Calculated properties

monoclinic Ba2Ga2MgP4 (C2/m), Fe-for-Mg substitution
functional: r2SCAN with HSE06 band edges
zero phonon line (electron capture at charge +3): 0.62 eV
relaxation energy (electron capture at charge +3): 0.31 eV
mean phonon energy (electron capture at charge +3): 32 meV
lower bound on the Huang Rhys factor (electron capture at charge +3): 9.5
classical barrier to nonradiative capture (electron capture at charge +3): 0.08 eV
emission peak if radiative (electron capture at charge +3): 0.32 eV

ZrO2 (Pca21), Pt on Zr's site, in the growth that favours it most
functional: r2SCAN with HSE06 band edges
formation energy with Fermi level in mid gap: 1.66 eV

Tl6TeS2 (P31m)
functional: r2SCAN+rVV10
layer thickness between outermost nuclei: 3.42 Å
layer strain when freed: -1.4 %
layer spacing in the crystal: 6.15 Å
shortest contact between layers: 3.50 Å

monoclinic gallium oxide, complex of a N-for-O substitution and a vacancy on the Ga sublattice
functional: hybrid DFT (HSE06)
remark: N_O–v_Ga(+1) can rearrange into a lower defect; N_O–v_Ga can rearrange into a lower defect
transition level above valence band (+3/+1): 2.13 eV
transition level below conduction band (+3/+1): 2.06 eV
transition level above valence band (+1/-3): 3.00 eV
transition level below conduction band (+1/-3): 1.19 eV

monoclinic indium antimonate (P21/c), F-for-O substitution, crystallographic site 4e at (0.17, 0.17, 0.37), synthesis conditions most favoring the defect
functional: r2SCAN with HSE06 band edges
formation energy with Fermi level at valence band top (charge +1): -2.30 eV
formation energy with Fermi level at valence band top (charge 0): 0.41 eV

BiSbTe3 (P2/m), La on Bi's site, in the growth that favours it most
functional: r2SCAN+rVV10 with HSE06 band edges
formation energy with Fermi level at valence band top (charge 0): 0.73 eV

orthorhombic GeRhTe (Pbca), I-for-Te substitution, growth conditions most conducive to defect formation
functional: r2SCAN with HSE06 band edges
remark: further charges may be stable
formation energy with Fermi level at valence band top (charge +1): 0.84 eV
formation energy with Fermi level at valence band top (charge 0): 1.49 eV

monoclinic BrCuH6N2(001) slab (C2/c), H termination above half a layer of Cu and NH
functional: r2SCAN+rVV10
calculated gap at face: 2.06 eV

CdxSr1−xCN2 (x = 0.733) (R-3m), chemically disordered alloy
functional: DFT (r2SCAN)
mean nearest neighbour distances (Cd–N): 2.39 Å
mean nearest neighbour distances (Sr–N): 2.58 Å

orthorhombic BiO7Ti8 (Cmmm), single cobalt impurity atom
functional: DFT (r2SCAN)
remark: it replaces Bi; with a chemical potential of -0.05 eV for the replaced atom
heat of solution from its element: -0.50 eV

CuAl0.5Sc0.5O2 (P63/mmc), random alloy
functional: hybrid DFT (HSE06)
calculated band gap with spin-orbit coupling: 3.56 eV
calculated least direct gap: 3.79 eV
calculated gap bowing: 0.80 eV

CsCl-type HfPd(100) slab, half a layer of Pd termination above Hf
functional: DFT (r2SCAN)
work function: 4.31 eV